Simulation summary

Calculations on a two-dimensional crystal of Cd1 I2 (-0.8% biaxial strain in its plane) with MS2 yield a strain energy Es of 0.882 meV per atom and an avg. in-plane σ2D (tension > 0) of -0.303 N/m.

With GFN1-xTB (tight binding), we obtain for Ga1 N1 (+3% biaxial strain in the (11-20) plane) a strain energy Es of 13.84 meV per atom and a mean in-plane stress σ∥ (positive = tensile) of 5.472 GPa.

Calculations on orthorhombic Nb2 O5 [Pmmn, No. 59] (+2.25% biaxial strain in the (010) plane, other dimensions held) with SevenNet-0+D3(BJ) (machine-learned potential) yield a strain energy Es of 12.04 meV per atom and a mean in-plane stress σ∥ (positive = tensile) of 5.432 GPa.

With PET-OMAD-S (machine-learned potential), we obtain for monoclinic ordered Hf1.5Zr1.5CN [Pm, No. 6] (+1.6% biaxial strain in the (010) plane) a strain energy Es of 7.994 meV per atom and a mean in-plane stress σ∥ (positive = tensile) of 5.498 GPa.

Calculations on monoclinic Hf1 O4 V1 [Pc, No. 7] (+2% biaxial strain in the (001) plane, other dimensions held) with PET-OMat-S (machine-learned potential) yield a strain energy Es of 12.49 meV per atom and a mean in-plane stress σ∥ (positive = tensile) of 8.778 GPa.

With PET-MAD-S 1.6 (machine-learned potential), we obtain for O3-NaCoO2 (-4.5% uniaxial strain along [0001]) a strain energy Es of 13.19 meV per atom and a uniaxial stress (tension positive) of -10.19 GPa.

With DFT-PBE, we obtain for orthorhombic ordered In0.5Ga0.5N [Pmn2_1, No. 31] (+2% uniaxial strain along [010]) a strain energy Es of 3.447 meV per atom and a uniaxial stress (tension positive) of 4.123 GPa.

With r²SCAN+D3(BJ), we obtain for trigonal ordered Hf0.5Ti0.5S2 [P-3m1, No. 164] (-1% biaxial strain in the (0001) plane) a strain energy Es of 2.664 meV per atom and a mean in-plane stress σ∥ (positive = tensile) of -1.887 GPa.

With DFT-PBEsol, we obtain for orthorhombic ordered In0.5Ga0.5Se [I222, No. 23] (+1% uniaxial strain along [010]) a strain energy Es of 0.255 meV per atom and a uniaxial stress (tension positive) of 0.402 GPa.

With DFT-PBE, we obtain for rock-salt LaSb [Fm-3m] (+1.5% biaxial strain in the (001) plane) a strain energy Es of 6.229 meV per atom and a mean in-plane stress σ∥ (positive = tensile) of 1.870 GPa.

Calculations on orthorhombic ordered ZnS0.6Se0.2Te0.2 [Imm2, No. 44] (-1.5% biaxial strain in the (001) plane, other dimensions held) with PET-OMAD-S (machine-learned potential) yield a strain energy Es of 4.623 meV per atom and a mean in-plane stress σ∥ (positive = tensile) of -2.385 GPa.

Calculations on a two-dimensional crystal of Br1 Tl1 (+3.2% biaxial strain in its plane) with DFT-PBE yield a strain energy Es of 8.139 meV per atom and an avg. in-plane σ2D (tension > 0) of 0.678 N/m.